DFT results

[r2SCAN+rVV10] zinc-blende Zn0.67Mg0.33O doped with 8.33% Li on the cation sublattice and compensated by 4.17% vacancies on the O sublattice, relaxed lattice parameters and positions (zero stress), one Zn28Mg16Li4O46 SQS, no configurational averaging (remark: not checked against measurements): relative energy (wurtzite phase = 0) = 36.1 meV per formula unit
[rev-vdW-DF2] Ru_6 cluster supported on a MoTe2 monolayer, adsorbed without reacting with the surface (remark: the same calculation in r2SCAN+rVV10 missed its lab check; rests on an intact structure that is metastable against reacting with the surface; its magnetic state differs between methods; the flat form isn't level): heaped or upright form energy, taken relative to the flat-lying form = -0.99 eV
[r2SCAN meta-GGA] polar Pca2₁ phase of Hf0.5Zr0.5O2 doped with C on 1.56% of anion sites and compensated by vacancies on 1.56% of O sites, relaxed lattice parameters and positions (zero stress), one Hf16Zr16CO62 SQS, no configurational averaging (remark: not checked against measurements): ε∞ (mean) = 5.01
[harmonic transition-state theory on RPBE//rev-vdW-DF2] reaction Ru(C6H6)(chd)* → Ru(C6H6)* + chd* on Al-terminated RuAl(100) precovered with 6.2 CH3 per nm², 1.61 nm² cell, chd: 1,3-cyclohexadiene (remark: the path may rise further; only an estimate, as no saddle converged; may be too fast, as any rise to the separated fragments isn't counted; further bonds break past the saddle): log10(reaction probability per collision from the gas) at 300 °C, site blocking by the layer ignored = -61.5
[DD-PBE0 on HSE06 geometries] wurtzite GaN [P63mc], Fe on Ga's site next to interstitial F, charge -1, spin 5/2, about Cs symmetry, nucleus: N with 3 Ga at 1.94 to 1.95 Å and 1 Fe at 1.98 Å, 1.98 Å from the atom with the most spin: ¹⁴N isotropic hyperfine coupling constant = 4.27 MHz, dipolar hyperfine coupling T of ¹⁴N (A∥ = A_iso + 2T) = 0.69 MHz, ¹⁴N quadrupole coupling constant e²qQ/h = -1.12 MHz, spin density integrated over the atom's Voronoi cell = 0.133 electrons
[HSE06 on r2SCAN+rVV10 geometries] Ca-Hf co-doped wurtzite AlN with 16.7% Ca and 16.7% Hf on the cation sites, film orientation (0001), biaxial strain -2%, one Al32Ca8Hf8N48 SQS, switching path: uniform, via layered hexagonal (remark: not checked against measurements): barrier height for polarization switching = 448.0 meV per formula unit
[r2SCAN with HSE06 band edges] HfO4Si [I4_1/amd, no. 141], Ag_Si center (remark: less sure for a partly filled d or f shell; the host's gap may be too narrow): (0/+1) CTL above the VBM = 1.21 eV, (0/+1) CTL below the CBM = 6.03 eV, (−1/0) CTL above the VBM = 1.91 eV, (−1/0) CTL below the CBM = 5.34 eV, (−2/−1) CTL above the VBM = 3.23 eV, (−2/−1) CTL below the CBM = 4.01 eV
[RPBE on rescaled r2SCAN geometries] Mo [Im-3m, no. 229], brittle cleavage along a (100) sheet of Re solutes occupying Mo lattice sites, Re areal density 2.52 nm⁻², i.e. 1 per 4 in-plane primitive cells, uncharged cell, interlayer spacing 1.58 Å at the cut (remark: the same calculation in r2SCAN missed its lab check; may be of another magnetic state): segregation energy per Re atom from the bulk to the relaxed fracture surface (negative for an embrittler) = 0.07 eV, relative change in relaxed cleavage energy compared with the pristine crystal = 0.4 %
[HSE06 on r2SCAN geometries] amorphous In-Ga-Zn oxide (In:Ga:Zn = 10:1:1), In atom (bonded to 5 O; 3.51 Å from the defect) at an O vacancy holding one H (charge -1; as H on metal; the missing O was bonded to 4 In; nearest metals In at 1.7 Å, In at 1.9 Å, In at 2.6 Å, In at 2.6 Å and In at 4.0 Å) (remark: such values missed their lab check, which had only other elements; a learned potential made the glass; it may ionize in a larger cell; metals trap two of the electrons, and in HSE06 such forms are almost never as stable as charge +1): ¹¹⁵In quadrupole coupling C_Q (eQV_zz/h) = 332 MHz
[r2SCAN+rVV10] C2H4 adsorbed on freestanding monolayer h-BN, 0.74 intact molecules per nm²: surface distortion energy = 0.00 eV, adsorbate deformation energy = 0.00 eV, interaction energy between the deformed adsorbate and the deformed surface = -0.19 eV, non-local van der Waals contribution to the adsorption energy = -0.12 eV, adsorption-induced change in zero-point energy = 0.02 eV, highest harmonic wavenumber of the adsorbate = 3216 cm-1
[r2SCAN meta-GGA] InP [F-43m, no. 216], ordered alloy formed by replacing 1 out of every 8 In atoms with Si, In7SiP8 (F-43m), uncharged cell, pure shear stress on (111) along [11-2], other stresses zero: true (Cauchy) shear stress when sheared by 21% = 2.72 GPa, true (Cauchy) shear stress when sheared by 24.5% = 3.07 GPa, true (Cauchy) shear stress when sheared by 28% = 3.35 GPa, true (Cauchy) shear stress when sheared by 31.5% = 3.53 GPa, true (Cauchy) shear stress when sheared by 35% = 3.62 GPa, true (Cauchy) shear stress when sheared by 37.1% = 3.63 GPa
[r2SCAN on HSE06 geometries] monoclinic O2Zr [P2_1/c, no. 14], Hf_Zr–Ti_Zr, charge -1, spin 1/2, about C1 symmetry, nucleus: Ti with 7 O at 2.03 to 2.34 Å, part of the defect and with the most spin (remark: transition-metal guests' couplings missed their lab check; much of the isotropic part may be the PAW potential's error; the orbital term is left out, and may be large; in a test radical the isotropic part was over 25% off the all-electron value): A_iso(⁴⁷Ti) = 22.7 MHz
[r2SCAN with semicore states] amorphous InGaO_x (In/Ga = 1/2), O atom (bonded to 3 Ga at 1.85 to 1.88 Å), no defects, quench #8 (remark: such values missed their lab check; a learned potential made the glass): NQCC C_Q for ¹⁷O = 6.73 MHz
[LAK on r2SCAN geometries] amorphous In-Ga-Zn oxide (In:Ga:Zn = 2:3:1), O atom (bonded to 2 In and 1 Ga; 3.24 Å from the defect) at an O vacancy holding one H (charge -1; as H on metal; the missing O was bonded to 2 In and 2 Ga; nearest metals In at 1.6 Å, In at 2.1 Å, Ga at 2.2 Å, Ga at 2.3 Å and Zn at 3.4 Å) (remark: such values missed their lab check; a learned potential made the glass; metals trap two of the electrons, and in HSE06 such forms are almost never as stable as charge +1): NQCC C_Q for ¹⁷O = 6.32 MHz
[LAK on r2SCAN geometries] amorphous In-Ga oxide (In:Ga = 1:1), In atom (bonded to 5 O; 2.46 Å from the defect) at interstitial H (charge -1; as H on metal; nearest metals In at 1.8 Å, In at 2.2 Å, In at 2.5 Å, Ga at 3.0 Å and Ga at 3.2 Å) (remark: such values missed their lab check, which had only other elements; a learned potential made the glass; usually not the lowest form at this charge): ¹¹⁵In quadrupole coupling C_Q (eQV_zz/h) = -249 MHz
[r2SCAN meta-GGA] a Ga vacancy near the interface of SiO2 on the polar faces of GaN, 6.0 Å into the GaN from interface 1, the Ga face, (0001), of GaN against SiO2, at a site bonded to 4 N, Fermi level at the VBM of GaN, against α-Ga (remark: one site in one model; not checked against measurements): formation energy of the defect with charge q = 0 = 7.38 eV, formation energy of the defect with charge q = -1 = 8.33 eV